DFT results

When α-magnesium hydride (+1% uniaxial strain along [110], other dimensions held) is calculated with PBE0, the calculated smallest direct gap is 6.460 eV.